Computed values

- a-InGaZnO4 at a low density of 5.24 g/cm³, O atom (bonded to 2 Ga and 1 Zn; 3.73 Å from the defect) at interstitial H (charge -1; as a hydroxyl; nearest metals Ga at 2.5 Å, In at 2.8 Å, Zn at 3.1 Å, Ga at 3.2 Å and Zn at 5.4 Å): HSE06 on r2SCAN geometries (remark: such values missed their lab check; a learned potential made the glass; it may ionize in a larger cell; metals trap two of the electrons, and in HSE06 such forms are almost never as stable as charge +1; includes a lasting rearrangement of the glass) oxygen-17 quadrupolar coupling C_Q 5.59 MHz